Computed values

Q: What does PBEsol on r2SCAN+rVV10 geometries give for a free-standing (100) film of 6 cation layers cut from polar orthorhombic (Pca21) HfO2 (polar axis c, 1×2 cell, bare, doped with 1 La for Hf and 1 F for O per 51 Å² cell, dopants in the second cation layer) (remark: the same calculation in r2SCAN+rVV10 missed its lab check)?
A: The segregation energy from the film's middle (negative if favorable) is -0.317 eV per La.